First-principles data

Formula, Space group, Case, Functional, Result
La2LuAlO6, P-6m2, -, MACE-MPA-0 (machine-learned potential), cell volume per atom 15.0 Å³/atom
layered α-AlLiO2, -, "+1% biaxial strain in (0001), no Poisson relaxation", WC, strain-induced change in total energy 2.428 meV/atom; average in-plane stress (tensile positive) 4.599 GPa
Au2SO4, -, sheet, BLYP, ionisation energy 5.76 eV
Sc6GaN7, R-3m, -, optB86b-vdW, computed minimum direct band gap 1.154 eV